DFT results

* Zr5Ga3 (space group I4/mcm): GGA-PBEsol C33 183.2 GPa, C44 36.70 GPa, Hill-averaged Poisson ratio 0.302, longitudinal sound velocity v_l (polycrystalline) 5.145 km s⁻¹, transverse sound velocity v_t of the polycrystalline aggregate 2.738 km s⁻¹, Debye temperature from elastic constants 339.2 K
* tetragonal HfTe (space group P4/nmm): r²SCAN+rVV10 C33 41.21 GPa, C44 29.93 GPa, Hill-averaged Poisson ratio 0.222
* rhombohedral Zr5C4 (space group R-3m): GGA-PBEsol C33 302.1 GPa, C44 9.00 GPa, Hill-averaged Poisson ratio 0.394
* Ru4RhPt3 (space group P4mm): GGA-PBEsol C33 477.1 GPa, C44 174.3 GPa, Hill-averaged Poisson ratio 0.276, longitudinal sound velocity v_l (polycrystalline) 5.725 km s⁻¹, transverse sound velocity v_t of the polycrystalline aggregate 3.185 km s⁻¹, Debye temperature from elastic constants 438.3 K
* Ta3MnRu2 (space group P4/mmm): GGA-PBEsol C33 362.1 GPa, C44 81.85 GPa, Hill-averaged Poisson ratio 0.343, longitudinal sound velocity v_l (polycrystalline) 5.123 km s⁻¹, transverse sound velocity v_t of the polycrystalline aggregate 2.503 km s⁻¹, Debye temperature from elastic constants 339.8 K
* La3Ti2N6 (space group I4/mmm): GGA-PBEsol C33 279.9 GPa, C44 74.98 GPa, Hill-averaged Poisson ratio 0.300, longitudinal sound velocity v_l (polycrystalline) 6.508 km s⁻¹, transverse sound velocity v_t of the polycrystalline aggregate 3.479 km s⁻¹, Debye temperature from elastic constants 478.1 K
* CaZrP (space group P4/nmm): GGA-PBEsol C33 133.6 GPa, C44 47.92 GPa, Hill-averaged Poisson ratio 0.255, longitudinal sound velocity v_l (polycrystalline) 5.741 km s⁻¹, transverse sound velocity v_t of the polycrystalline aggregate 3.295 km s⁻¹, Debye temperature from elastic constants 392.1 K
* hexagonal MgTi2C (space group P63/mmc): GGA-PBEsol C33 187.4 GPa, C44 8.33 GPa, Hill-averaged Poisson ratio 0.342